Simulation summary

Ni2ZrP2 (001) surface (#139), top layer a half layer of Zr, then P / r²SCAN / vertical relaxation of surface zirconium (negative towards the centre of the slab): -0.44 angstrom
CoLiF4 (010) surface (#14), top layer F, then F and LiCo / r²SCAN+U / vertical relaxation of surface fluorine (negative towards the centre of the slab): -0.04 angstrom